First-principles data

Crystal & Symmetry & Method & Magnetic moment [μB per atom] \\
\hline
CoMg$_{13}$ & C2/m, monoclinic & r2SCAN meta-GGA & 0.00 \\
ordered Sc$_{2}$In$_{0.5}$Al$_{0.5}$ & P$\bar{6}$m2, hexagonal & r2SCAN meta-GGA & 0.29 \\
Ti3Zn2O & P4132 & r2SCAN meta-GGA & 0.26 \\
CaCuPuSe$_{3}$ & Cmcm, orthorhombic & r2SCAN meta-GGA & 0.83 \\
FeRh$_{3}$ & I4/mmm, tetragonal & r2SCAN meta-GGA & 0.00 \\
Br$_{3}$FrNi & P6$_{3}$/mmc, hexagonal & r2SCAN+U+rVV10 & 0.00 \\
Sr3IrAu & C2/m & r2SCAN meta-GGA & 0.00 \\
Al$_{2}$CrZn & I$\bar{4}$m2, tetragonal & r2SCAN meta-GGA & 0.00 \\
TaCrAlC & P63mc & r2SCAN meta-GGA & 0.00 \\
calcite-type manganese carbonate & - & r2SCAN+U & 0.00 \\
CrZn$_{11}$Zr & C2/m, monoclinic & r2SCAN meta-GGA & 0.00 \\
NiRh2Zn & Cm & r2SCAN meta-GGA & 0.00 \\
MnPd15Au4 & P4/mmm & r2SCAN meta-GGA & 0.38 \\
CaCuP4O12 & C2/c & r2SCAN meta-GGA & 0.00 \\
Ni$_{2}$RhTe$_{3}$ & P2$_{1}$/m, monoclinic & r2SCAN+rVV10 & 0.00 \\
Ca$_{4}$Ir$_{6}$O$_{19}$ & I23, cubic & r2SCAN meta-GGA & 0.00 \\
Cu$_{2}$Ni & P$\bar{3}$m1, trigonal & r2SCAN meta-GGA & 0.00 \\
CoCuF$_{6}$Zn & C2/c, monoclinic & r2SCAN+U & 0.00 \\
Cr$_{2}$Ru$_{5}$V & Fmm2, orthorhombic & r2SCAN meta-GGA & 0.00 \\
TaVRuGa & F-43m & r2SCAN meta-GGA & 0.74 \\
niobium dioxide & P$\bar{1}$, triclinic & r2SCAN meta-GGA & 0.00 \\
B$_{2}$FeIr$_{5}$Mg$_{2}$ & P4/mbm, tetragonal & r2SCAN meta-GGA & 0.00 \\
Pb3U2Se8 & C2/m & r2SCAN+rVV10 & 0.00 \\
GdMgNaO$_{6}$W & P2$_{1}$, monoclinic & r2SCAN meta-GGA & 0.00 \\
(NH4)2CuF4·2H2O & C2/c & r2SCAN+rVV10 & 0.00 \\
AuCa$_{3}$Sr & Pm$\bar{3}$m, cubic & r2SCAN meta-GGA & 0.01 \\
O$_{8}$PdRbS$_{2}$ & P$\bar{1}$, triclinic & r2SCAN meta-GGA & 0.08 \\
Na$_{2}$NpS$_{4}$Ti & P2/m, monoclinic & r2SCAN meta-GGA & 0.00 \\
Ba6SbSe4 & Cmcm & r2SCAN+rVV10 & 0.09 \\
Rb2NbBr6 & I4/mmm & r2SCAN+rVV10 & 0.00 \\
Gd6MnSi2S14 & P3 & r2SCAN meta-GGA & 0.00 \\
ruthenium tetrabromide & Cmmm, orthorhombic & r2SCAN+rVV10 & 0.00 \\